When an O atom (bonded to 2 In and 2 Ga; 3.50 Å from the defect) at an O vacancy (charge +2; the missing O was bonded to 3 In; nearest metals In at 2.3 Å, In at 2.5 Å, In at 2.7 Å, Ga at 3.2 Å and Ga at 3.6 Å) in reduced-density amorphous InGaZnO4 (ρ = 4.75 g cm⁻³) is calculated with r2SCAN (remark: not checked against measurements; a learned potential made the glass; without the cell's charged background, about 0.2 eV higher per unit of positive charge; with the core hole its sign may differ), the ΔE_B(O 1s, initial state) with respect to the pristine-film O average is 0.41 eV and the initial-state contribution to the O 1s binding energy shift, referenced to the same atom with no defect present is 0.23 eV.